At the r²SCAN+rVV10 level, NbS6Sn2 (P-3m1) (at 3 gigapascals) shows a near-Fermi-level density of states (DOS, window half-width ≈ 0.2 eV) of 0.246 states/eV per atom.
According to rVV10, In4S3Te3 (C2/m) (under biaxial strain of +2% in the (100) plane, other dimensions fixed) has a near-Fermi-level density of states (DOS, window half-width ≈ 0.2 eV) of 0.206 states/eV per atom, an E_strain of 7.151 meV atom⁻¹ and a ⟨σ∥⟩ (tension positive) of 1.876 GPa.